DFT results

We ran rev-vdW-DF2 on ring-C6 adsorbed on Ir(211) (ring-C6: a ring of bare carbon atoms) (remark: this method missed its lab check) and found that its formation energy referenced to gas-phase CH$_{4}$ and H$_{2}$ is 10.55 eV.
We ran HSE06 (relaxed in HSE06) on fluorine interstitial defect in amorphous In-Ga-Zn oxide of metal composition In:Ga:Zn = 1:1:2 (site occupied as fluoride at defect charge -1, F sitting 2.00 and 2.14 Å from two Zn cations and 2.10 Å from one Ga, electron chemical potential at the CBM, ½F$_{2}$ reference state) (remark: a learned potential made the glass; not checked against measurements; one site in one model; includes a lasting rearrangement of the glass) and found that its formation energy in charge state -1 is -2.83 eV.
When interstitial H near the interface of HfO2 on In-terminated InP(001) (1.5 Å into the InP from interface 2, the lower cation-terminated (001) face of InP against HfO2, bonded to 1 P at charge +1, bonded to 1 P at charge -1, Fermi level at the VBM of InP, against H2 molecules) is calculated with r²SCAN (remark: one site in one model; not checked against measurements), the defect formation energy in charge state +1 is -0.77 eV and the defect formation energy in charge state -1 is 2.10 eV.
When interstitial H near the interfaces of SiO$_{2}$ on 4H-SiC(0001) and (000-1) (2.0 Å into the amorphous SiO2 from interface 2, the C face, (000-1), of 4H-SiC against SiO2, bonded to 1 O at charge +1, bonded to 1 C at charge -1, Fermi level at the VBM of 4H-SiC, against H2 molecules) is calculated with HISS (remark: one site in one model; its depth differs with its charge; not checked against measurements), the defect formation energy in charge state -1 is 2.24 eV.
When PH2 adsorbed on Ni-terminated δ-Ni2Si(100) (axes b < a < c) is calculated with RPBE//rev-vdW-DF2 (remark: the same calculation in rev-vdW-DF2 missed its lab check), the formation energy referenced to gas-phase PH$_{3}$ and H$_{2}$ is -1.17 eV.
We ran optB88-vdW//rev-vdW-DF2 on Cu(111) slab with adsorbed atomic Al (remark: the same calculation in rev-vdW-DF2 missed its lab check) and found that its E$_{form}$ relative to bulk Al is 0.14 eV.
When a near-interface As vacancy at Al$_{2}$O$_{3}$ on cation-terminated In$_{0.5}$Ga$_{0.5}$As(001) (7.9 Å into the In0.5Ga0.5As from interface 2, the lower cation-terminated (001) face of In0.5Ga0.5As against Al2O3, at a site bonded to 2 Ga + 2 In, Fermi level at the VBM of In0.5Ga0.5As, against grey As) is calculated with r²SCAN (remark: one site in one model; not checked against measurements), the defect formation energy in charge state +3 is 3.48 eV, the defect formation energy in charge state +2 is 3.17 eV, the defect formation energy in charge state +1 is 2.38 eV, the defect formation energy in charge state 0 is 2.88 eV and the defect formation energy in charge state -1 is 3.30 eV.
We ran r2SCAN+rVV10//rev-vdW-DF2 on Ru(cyclo[C(CH(CH3)2)CHCHC(CH2)CHCH])(tmm) adsorbed on Ru(0001) (tmm: trimethylenemethane) (remark: the same calculation in rev-vdW-DF2 missed its lab check) and found that its energy of formation from Ru(s), CH$_{4}$(g) and H$_{2}$(g) is 10.91 eV.
When interstitial Cl in amorphous In-Ga oxide (In:Ga = 1:2) (at a site where it rests at charge -1 as a chloride ion, with Cl bonded to In at 2.53 Å, In at 2.53 Å, In at 2.71 Å, Fermi level at the conduction band minimum, against ½Cl2) is calculated with HISS (remark: a learned potential made the glass; not checked against measurements; one site in one model; includes a lasting rearrangement of the glass), the formation energy in charge state -1 is -0.90 eV.
When V_O defect in amorphous In-Ga-Zn oxide, In/Ga/Zn = 2/1/3 (mean over sites, Fermi level at the conduction band minimum, against ½O$_{2}$) is calculated with r²SCAN (remark: a learned potential made the glass; not checked against measurements), the formation energy in charge state +2 is 2.69 eV.
We ran r²SCAN on O vacancy in the vicinity of the a-Al$_{2}$O$_{3}$/a-HfO$_{2}$ interface (0.5 Å deep in a-Al$_{2}$O$_{3}$ from interface 2, bonded to 2 Al and 1 Hf, for E$_{F}$ at the valence band edge of a-HfO$_{2}$ and O$_{2}$ molecules as the reservoir) (remark: one site in one model; a nearby site is lower; a lower state of another sort isn't counted; not converged with the cell's size; a lower structure may be missing; not checked against measurements) and found that its defect formation energy in charge state +2 is 1.61 eV.
We ran r²SCAN on fluorine interstitial defect in amorphous In-Ga-Zn oxide of metal composition In:Ga:Zn = 2:3:1 (fluoride site in the -1 state, F–cation distances 1.88 Å (Ga) and 1.97 Å (Zn), E$_{F}$ at the CB edge, ref. ½F$_{2}$) (remark: a learned potential made the glass; not checked against measurements; one site in one model; includes a lasting rearrangement of the glass) and found that its formation energy in charge state -1 is -2.60 eV.